Calculated properties

Calculations on Cs3SmP2O8 (No. 164) with r²SCAN (remark: 4f levels left out) yield a calculated Eg^dir of 5.53 eV. Calculations on PuTbK2Te4 (No. 10) with HSE06 (remark: 4f levels left out) yield a calculated Eg^dir of 1.89 eV. Calculations on CrSc2Tl3S6 (No. 12) with HSE06 yield a calculated Eg^dir of 1.04 eV and a calculated SOC-corrected band gap of 0.94 eV. Calculations on PdHg2TlF8 (No. 2) with HSE06 yield a calculated Eg^dir of 2.40 eV. With HSE06, we obtain for VCoCs2Se4 (No. 70) a calculated Eg^dir of 1.05 eV. Calculations on Sr8ON4 (No. 216) with HSE06 yield a calculated Eg^dir of 1.03 eV and a calculated SOC-corrected band gap of 0.85 eV. Calculations on Pt2TeS6 (No. 162) with HSE06 yield a calculated Eg^dir of 1.08 eV, a calculated SOC-corrected band gap of 0.18 eV and a calculated minimum direct band gap with spin-orbit coupling of 0.97 eV. Calculations on BaIn2As2 (P2/m) with HSE06 yield a calculated Eg^dir of 0.69 eV and a calculated SOC-corrected band gap of 0.68 eV. With HSE06, we obtain for ReSrBa2O6 (No. 148) a calculated Eg^dir of 1.40 eV. With HSE06, we obtain for Cs2RbAs (P63/mmc) a calculated Eg^dir of 0.77 eV and a calculated SOC-corrected band gap of 0.49 eV. Calculations on Li4NiMn3(PO4)4 (Pm) with HSE06 yield a calculated Eg^dir of 4.19 eV. Calculations on PaB3H12 (No. 226) with HSE06 yield a calculated Eg^dir of 1.03 eV. With HSE06, we obtain for TcCuKCl6 (No. 163) a calculated Eg^dir of 1.33 eV. Calculations on Sm4Si2O7Se3 (No. 141) with HSE06 (remark: 4f levels left out) yield a calculated Eg^dir of 3.25 eV. Calculations on CsNi(SCN)3 (P21/c) with HSE06 yield a calculated Eg^dir of 3.41 eV. With HSE06, we obtain for Cd2PbTl3F9 (No. 164) a calculated Eg^dir of 4.41 eV, a calculated SOC-corrected band gap of 4.21 eV and a calculated minimum direct band gap with spin-orbit coupling of 4.21 eV. With HSE06, we obtain for InAgS2 (No. 31) a calculated Eg^dir of 0.21 eV, a calculated SOC-corrected band gap of 0.15 eV and a calculated minimum direct band gap with spin-orbit coupling of 0.21 eV. As measured, InAgS2 (chalcopyrite, I-42d) has a band gap of 1.9 eV (298 K, low-temperature form). As measured, InAgS2 (phase not stated) has a band gap of 1.9 eV (300 K, thermal gap). With HSE06, we obtain for In2Te2S (Imm2) a calculated Eg^dir of 1.82 eV, a calculated SOC-corrected band gap of 1.63 eV and a calculated minimum direct band gap with spin-orbit coupling of 1.63 eV. Calculations on GaCo2Li3O6 (No. 164) with r²SCAN+U yield a calculated Eg^dir of 2.99 eV. With HSE06, we obtain for MoSnBiO6 (No. 102) a calculated Eg^dir of 1.95 eV. With HSE06, we obtain for KMnF3 (Pnma) a calculated Eg^dir of 5.33 eV. Calculations on RbAgCdSe2 (Cmme) with HSE06 yield a calculated Eg^dir of 2.54 eV and a calculated SOC-corrected band gap of 2.29 eV. With HSE06, we obtain for Ga2Eu3P4 (No. 15) a calculated Eg^dir of 0.82 eV. With HSE06, we obtain for Ba2SbO2SBr (P21/m) a calculated Eg^dir of 3.90 eV, a calculated SOC-corrected band gap of 3.58 eV and a calculated minimum direct band gap with spin-orbit coupling of 3.89 eV. With HSE06, we obtain for protoenstatite (MgSiO3) a calculated Eg^dir of 6.63 eV and a calculated SOC-corrected band gap of 6.63 eV. When MgSiO3 (enstatite, Pbca) is measured, the band gap is 8.8 eV (300 K, normal-incidence specular reflectance). Calculations on CoSO4 (No. 152) with r²SCAN+U yield a calculated Eg^dir of 4.02 eV. Calculations on Cu3ZnP4O14 (No. 14) with HSE06 yield a calculated Eg^dir of 3.93 eV. Calculations on Te2Se (No. 160) with HSE06 yield a calculated Eg^dir of 0.97 eV, a calculated SOC-corrected band gap of 0.41 eV and a calculated minimum direct band gap with spin-orbit coupling of 0.56 eV. Calculations on Pu2ScTl3Se6 (No. 12) with HSE06 yield a calculated Eg^dir of 1.92 eV. With HSE06, we obtain for CdCaTl4O8 (No. 160) a calculated Eg^dir of 0.45 eV, a calculated SOC-corrected band gap of 0.43 eV and a calculated minimum direct band gap with spin-orbit coupling of 0.43 eV. Calculations on RuCrF6 (No. 148) with HSE06 yield a calculated Eg^dir of 2.77 eV. With HSE06, we obtain for Mn2Ac3LiO9 (No. 164) a calculated Eg^dir of 4.09 eV and a calculated SOC-corrected band gap of 3.63 eV.